Calculated properties

Within ωB97M-V/SMD//B3LYP-D4, the Si-N cleavage reaction in silicon nitride wet etching by aqueous H₂F₃⁻ (model cluster Si(NHSiH₃)₂(NH₂)-NHSiH₃) (explicit solvation by 3 further H2O, 1 mol dm⁻³ etchant, by an associative mechanism) (remark: this method missed its lab check) is found to have a ΔE(TS3, Si–N cleavage) relative to isolated reactants of -87.3 kJ/mol and a relative electronic energy of the product complex (separated reactants set to zero) of -165.5 kJ/mol.